(010)-oriented Y$_{6}$Au$_{5}$Sn surface [No. 65], 15.2 Å film / vdW-DF2 / average DOS within approximately ±0.2 eV of the Fermi level: 0.666 states/eV per atom
(100)-oriented SrRhGe$_{3}$ surface [No. 107], 8.8 Å film / HISS / average DOS within approximately ±0.2 eV of the Fermi level: 0.440 states/eV per atom